Computed values

formula  symmetry  case  theory  remark  result
Au3AgSn3 (10-11) surface  R-3  12.9 Å film  HISS  -  density of states within about 0.2 eV of the Fermi level 0.360 states/eV per atom
Nb2MoGe6  C222  (001) surface, 13.4 Å film  r²SCAN  -  density of states within about 0.2 eV of the Fermi level 0.555 states/eV per atom
Hf2VSnSe8  P2/m  sheet, 1 layer  r2SCAN+rVV10  not the ground state  density of states within about 0.2 eV of the Fermi level 0.178 states/eV per atom; spin polarisation near the Fermi level 55.63 %; largest spin moment on one atom 1.287 μB
Co3PdNi  R3m  (11-20) surface, 5.1 Å film  r²SCAN  -  density of states within about 0.2 eV of the Fermi level 0.828 states/eV per atom; spin polarisation near the Fermi level -54.21 %; largest spin moment on one atom 2.081 μB
MnFe6Al5  -  (010)-cut slab, about 12 Å thick ({110} on the underlying cubic axes)  mBEEF  doubtful  density of states within about 0.2 eV of the Fermi level 0.692 states/eV per atom; spin polarisation near the Fermi level -12.27 %; largest spin moment on one atom 2.262 μB
Mg6MnGa2  -  (10-10)-cut slab, about 14 Å thick (on the ordered crystal's own axes)  r²SCAN  not the ground state  density of states within about 0.2 eV of the Fermi level 0.477 states/eV per atom; spin polarisation near the Fermi level -25.25 %; largest spin moment on one atom 3.876 μB
TiCoAgAl (110) surface  P4mm  12.1 Å film  HSE  -  density of states within about 0.2 eV of the Fermi level 0.487 states/eV per atom
SrAu2AgAl2  -  (11-20)-cut slab, about 9 Å thick  r²SCAN  -  density of states within about 0.2 eV of the Fermi level 0.462 states/eV per atom